r2SCAN predicts that ordered Hf0.5Zr0.5SnS4 (space group C2/m, monoclinic) (-2.4% biaxial strain in the (001) plane) has a hole effective mass (harmonic mean over directions) of 0.663 m₀, a total energy per atom referenced to zero strain of 9.654 meV/atom and a ⟨σ∥⟩ (tension positive) of -2.779 GPa.
PBEsol gives WNi2Ga (space group P4/mmm, tetragonal) a density of states within about 0.2 eV of the Fermi energy of 0.828 states/eV per atom, a mean Fermi velocity ⟨vF⟩ of 3.920 10⁵ m/s, a Hill shear modulus of 88.68 GPa, an isotropic Young's modulus in the Voigt–Reuss–Hill (VRH) scheme of 235.1 GPa, an elastic tensor component C11 of 351.6 GPa and an elastic tensor component C12 of 151.7 GPa.
r2SCAN predicts that PbZnTe2 (space group P3m1, trigonal) has a calculated smallest direct gap of 1.285 eV.
optB88-vdW gives VCoGe (space group Pnma) (-0.8% biaxial strain in the (001) plane) (remark: doubtful: the average over energy may be far from the value at the Fermi level itself, and can even change the other way) a density of states within about 0.4 eV of the Fermi energy of 0.903 states/eV per atom.
TPSS gives ordered Ga0.625Al0.375Bi (space group Amm2, orthorhombic) (on the lattice of Ga5Al3Sb8) a density of states within about 0.4 eV of the Fermi energy of 0.059 states/eV per atom.
r2SCAN+D3(BJ) gives H4Hg2P2BrCl (space group Pmm2, orthorhombic) a mass density of 4.805 g cm⁻³, an average nearest-neighbor distance ⟨dNN⟩ of 1.840 Å, a lattice parameter a of 4.487 Å, a lattice constant b of 7.515 Å, a lattice parameter c of 5.971 Å and an average of the 2 shortest interatomic distances from the P site of 1.407 Å.
r2SCAN+SOC predicts that Mo3Se2S2Te2 (space group Cm) (remark: doubtful) has a conduction-band effective mass of 0.70 m₀.
r2SCAN predicts that CuInSi2O6 (space group R3) (-0.5% biaxial strain in the (0001) plane) has a cell volume per atom of 9.7 A^3/atom.